Calculated properties

1. Hf2IrSi2 (space group Immm): PBEsol heat of formation -0.99 eV atom⁻¹
2. Ge5STe4 (space group C2/m): r2SCAN (remark: doubtful: the gap is so narrow that the bands may be inverted) directionally averaged hole effective mass (harmonic mean) 0.019 m_e
3. In4S4TeSe (space group Imm2): PBEsol ε(0) 8.6
4. In5GaP6 (space group P-4m2): SCAN+rVV10 (remark: doubtful: the cell isn't fully relaxed) calculated direct band gap 1.062 eV
5. TaNb3Ru2 (space group Amm2): rev-vdW-DF2 average DOS within approximately ±0.4 eV of the Fermi level 0.893 states/eV per atom
6. Hf2ZrSSe5 (space group Cm): HSE06+D3 volume 25.2 Å^3/atom
7. SbNO (space group Cc): N12 volume 20.9 Å^3/atom
8. WZ GaAs, shear strain of +2.25% between the [0001] and [11-20] directions: HISS calculated band-gap energy 1.75 eV [measured: unstrained GaAs (F-43m): band gap = 1.43 eV (bulk)]
9. BiIn3S2Te4 (space group R3m): HISS calculated direct band gap 0.763 eV
10. MgZnSe2 (space group P-4m2), shear strain of +2.25% between the [100] and [001] directions: r2SCAN E(ε) − E(0) 1.175 meV per atom, shear stress component 0.685 GPa
11. ZrNi2In3 (space group P6/mmm): PET-OMat-S (machine-learned potential) (remark: without LO-TO splitting) highest optical phonon frequency at Γ 274 cm⁻¹
12. CaPbF6 (space group Fm-3m), at 8 GPa: GW (G0W0 from r2SCAN) calculated band-gap energy 8.24 eV